Computed values

- (1 1 0) SrTcO₃ surface (No. 12), thickness t = 10.4 Å: HISS (remark: doubtful: it includes the strain energy of another functional's geometry) surface energy γ 0.85 J m-2
- (112̄0) PrAlH₆ surface (No. 166), thickness t = 9.4 Å: PBEsol surface energy γ 0.59 J m-2
- Pd5Zn2Al (I4/mmm), (100) surface, 4.0 Å film: PBEsol surface energy γ 1.64 J m-2
- (1 0 1) W₂Mo₅ surface (No. 139), thickness t = 9.3 Å: LDA (remark: doubtful: it includes the strain energy of another functional's geometry) surface energy γ 3.82 J m-2
- (1 1 0) Mg₃RhCu₂ surface (No. 123), thickness t = 4.4 Å: rev-vdW-DF2 (remark: doubtful: it includes the strain energy of another functional's geometry) surface energy γ 1.12 J m-2
- (1 1 0) TaCoCuAl surface (No. 216), thickness t = 8.4 Å: PBEsol surface energy γ 2.34 J m-2
- (1 1 0) Sc₅SiS₄ surface (No. 87), thickness t = 11.6 Å: HSE12s (remark: doubtful: it includes the strain energy of another functional's geometry) surface energy γ 0.88 J m-2
- (1 0 0) Zn₄O₃S surface (No. 121), thickness t = 11.9 Å: PBEsol surface energy γ 1.61 J m-2
- (0 0 1) Ni₄InSn₆ surface (No. 121), thickness t = 4.7 Å: PBEsol surface energy γ 0.93 J m-2
- (0 0 1) Au₃Sn₂Ge₂ surface (No. 12), thickness t = 6.2 Å: PBEsol surface energy γ 0.63 J m-2
- V2GaC (P63/mmc), (10-10) surface, 5.0 Å film: rev-vdW-DF2 (remark: doubtful: it includes the strain energy of another functional's geometry) surface energy γ 2.87 J m-2
- Ti4C2GeSn (P-6m2), (11-20) surface, 4.7 Å film: PET-OMat-S (machine-learned potential) surface energy γ 2.04 J m-2
- (0 1 0) IrAl₃ surface (No. 63), thickness t = 9.5 Å: HSE12s (remark: doubtful: it includes the strain energy of another functional's geometry) surface energy γ 1.60 J m-2
- (112̄0) V₂ZnN surface (No. 166), thickness t = 7.1 Å: PET-OMat-S (machine-learned potential) surface energy γ 2.10 J m-2
- In2TeS4 (I4/m), (100) surface, 10.9 Å film: WC (remark: doubtful: it includes the strain energy of another functional's geometry) surface energy γ 0.33 J m-2
- LaYS3 (P21/m), (110) surface, 10.6 Å film: HSE06 surface energy γ 0.71 J m-2
- (1 1 0) Mn₂Fe₃Co₂ surface (No. 12), thickness t = 7.6 Å: HSE06 (remark: doubtful: it includes the strain energy of another functional's geometry) surface energy γ 2.03 J m-2
- (0 0 1) gadolinium vanadate surface (No. 88), thickness t = 5.6 Å: BEEF-vdW (remark: doubtful: it includes the strain energy of another functional's geometry) surface energy γ 0.62 J m-2
- (1 0 0) TaWMo₄ surface (No. 65), thickness t = 8.9 Å: MS-PBEl (remark: doubtful: it includes the strain energy of another functional's geometry) surface energy γ 3.09 J m-2
- (0 1 0) MgPb₂S₃ surface (No. 71), thickness t = 11.5 Å: r²SCAN surface energy γ 0.15 J m-2
- (112̄0) PdAl₄Si surface (No. 166), thickness t = 6.3 Å: r²SCAN surface energy γ 1.11 J m-2
- (112̄0) BaGa surface (No. 194), thickness t = 14.0 Å: r²SCAN surface energy γ 0.59 J m-2
- (1 1 0) La₂ScAg surface (No. 99), thickness t = 5.0 Å: HSE06 (remark: doubtful: it includes the strain energy of another functional's geometry) surface energy γ 0.75 J m-2
- (1 0 0) SrIrNiSb₂ surface (No. 129), thickness t = 13.6 Å: SevenNet-l3i5 (machine-learned potential) surface energy γ 0.50 J m-2